First-principles data

## CH3CH(CH3)OH* → CH3CH(CH2)OH* + H* on Ru(0001) with 0.6 p-cymene molecules per nm² preadsorbed, 1.59 nm² cell, cymene: p-cymene
harmonic transition-state theory on rev-vdW-DF2 results
remark: this method missed its lab check on clean surfaces' barriers; may be too fast, as any rise to the separated fragments isn't counted
log10 of the forward rate constant in s⁻¹ at 200 °C: 6.2
log10 of the forward rate constant in s⁻¹ at 300 °C: 7.3
log10 of the forward rate constant in s⁻¹ at 400 °C: 8.0

## CHCCCHCHO* + O* -> CHCCCHCO* + OH* on Rh (100)
harmonic transition-state theory on RPBE//rev-vdW-DF2 results
base-10 logarithm of the per-site forward rate constant in s⁻¹ at 200 °C and unit coverages: 0.1
base-10 logarithm of the per-site forward rate constant in s⁻¹ at 300 °C and unit coverages: 2.2
base-10 logarithm of the per-site forward rate constant in s⁻¹ at 400 °C and unit coverages: 3.8
lg(k_rev/s⁻¹) at 300 °C, site-normalised, unit coverages: -1.7

## reaction IrCp(CO)2* → Ir(CO)2* + (Cp)* on Ir(111) precovered with 7.4 O per nm², cell cross-section 1.61 nm^2
harmonic transition-state theory on r2SCAN+rVV10//rev-vdW-DF2 results
remark: the same calculation in rev-vdW-DF2 missed its lab check on clean surfaces' barriers; the barrier may be far too high, as the path may not begin at the reactant's lowest pose; DFT didn't follow the whole path; may be too fast, as any rise to the separated fragments isn't counted
log10 of the forward rate constant in s⁻¹ at 200 °C: 1.9
log10 of the forward rate constant in s⁻¹ at 300 °C: 3.8
log10 of the forward rate constant in s⁻¹ at 400 °C: 5.2
log10 of the reactive sticking coefficient at 300 °C, neglecting site blocking by the layer: 0.0

## the reaction Mo(CH2CHCH2)4* → Mo(CH2CHCH2)3(CH2CHCH)* + H* on Mo(110) precovered with 9.1 NH per nm², 1.75 nm² cell
harmonic transition-state theory on r2SCAN+rVV10//rev-vdW-DF2 results
remark: the same calculation in rev-vdW-DF2 missed its lab check on clean surfaces' barriers; the layer rearranges into a higher form than its reference, and a lower one may exist; the layer has a lower arrangement that the search missed; a lower path may have been missed; may be too fast, as any rise to the separated fragments isn't counted
log10 of the forward rate constant in s⁻¹ at 200 °C: 4.3
log10 of the forward rate constant in s⁻¹ at 300 °C: 5.9
log10 of the forward rate constant in s⁻¹ at 400 °C: 7.0